DFT results

Task: estimate the r2SCAN result for the (001) face of Hf3Zr2Ti2N7 [C2/m] (13.9 Å slab).
Answer: calculated band-gap energy 0.00 eV

Q: What does LDA give for the (10-10) face of Ti2InN [P63/mmc] (10.6 Å slab)?
A: The work function is 3.53 eV.

Task: estimate the MACE-MPA-0 (machine-learned potential) result for ScFeSi [I4/mmm] (remark: without LO-TO splitting).
Answer: maximum zone-center phonon frequency (no LO-TO splitting) 338 cm-1

Q: What does TASK give for a nanosheet of LiCrBr4 [P2/m] (thickness of 2 layers)?
A: The total magnetic moment per atom is 0.50 μ_B/atom.

Q: What does r²SCAN+rVV10 give for the (110) surface of NaAg2Cl3 [I4/mmm] (11.0 Å film)?
A: The surface formation energy is 0.32 J m⁻².

Q: What does PET-OMat-S (machine-learned potential) give for CoNi2Pt2Pd [I-4m2]?
A: The bulk modulus K is 194 GPa.

Task: estimate the mBJ result for Ge substituting for C in Al2CS [P-4m2] (1 in 8) (remark: doubtful).
Answer: calculated largest gap near EF 0.584 eV

Task: estimate the HSEsol result for a P substitutional on S in Pd2InS3 [P-3m1] (1 out of 18).
Answer: density of electronic states g(E) within roughly 0.4 eV on either side of the Fermi level 0.238 states/eV per atom

Q: What does r2SCAN give for Nb3CAs [Cmcm]?
A: The calculated band-gap energy is 0.00 eV.

Task: estimate the MACE-MPA-0 (machine-learned potential) result for Ba2Sn3O8 [C2/m].
Answer: formation energy from the elements -2.23 eV per atom

Task: estimate the PBEsol result for a Ta substitutional on Ti (12-fold site) in Ti5Co2 [P-1] (1 out of 20).
Answer: substitutional energy 0.51 eV

Q: What does vdW-DF give for a neutral V-on-W antisite in ZrV4W [F-43m] (24-atom cell, from the pure elements) (remark: doubtful: it includes the strain energy of another functional's geometry)?
A: The defect formation energy is 0.62 eV.